Simulation summary

formula  symmetry  case  method  remark  result
Al2MnTe4  Fmm2  biaxial ε_∥ = -0.8%, (001) plane  MACE-MPA-0 (machine-learned potential)  -  volume 32 Å³ per atom
Zr4TaC5  I4/mmm  -  MS2  -  density of states within about 0.2 eV of the Fermi level 0.186 states/eV per atom
AlGa6P2As5  Cm  -  DFT-PBE  -  computed band gap 0.7 eV
TiZrO4  Cmmm  -  DFT-PBE  doubtful  mean electron mass 0.92 electron masses
Ni3HgCs4F12  R-3m  -  DFT-r2SCAN  -  energy of formation -2.5 eV per atom
Sn3S5Se  Cm  -  PET-OMat-S+D3(BJ) (machine-learned potential)  without LO-TO splitting  top optical phonon 327 cm⁻¹
Cr2Tl  I4/mmm  -  SevenNet-l3i5 (machine-learned potential)  -  volume 14 Å³ per atom
SnCu6Sb  Pmm2  +3% [001] uniaxial strain  PBE+D3  doubtful  energy relative to the unstrained cell 3.182 meV/atom
Ti3WN4  P-3m1  -  WC  -  density of states within about 0.2 eV of the Fermi level 0.404 states/eV per atom
SbNbSe4  Cmmm  -  DFT (LDA)  -  density of states within about 0.2 eV of the Fermi level 0.374 states/eV per atom
Al5Ga2InN8  P-42m  biaxial ε_∥ = -1.5%, (001) plane  PET-OMat-S (machine-learned potential)  -  volume 11 Å³ per atom
ZrSn3Se8  R-3m  -  DFT-PBEsol  -  density 5.704 g/cm³; mean distance to the nearest neighbour 2.702 Å; lattice constant a 7.652 Å; lattice constant c 18.59 Å; mean distance from the Se site to its 3 nearest neighbours 2.715 Å
AlGaInP3  P3m1  (0001) biaxial strain, ε_∥ = +3%, ε_⊥ = 0  DFT-PBEsol  doubtful  mean electronic relative permittivity 10.62
Al2ScLaO6  R32  -  MACE-MPA-0 (machine-learned potential)  -  energy of formation -3.3 eV per atom
Al2Y2La2O9  P3m1  -  DFT-r2SCAN  doubtful  hole mass (harmonic mean over directions) 8.529 m_e
Mo2WV2C5  R-3m  -  DFT-PBEsol  -  energy of formation -0.1 eV per atom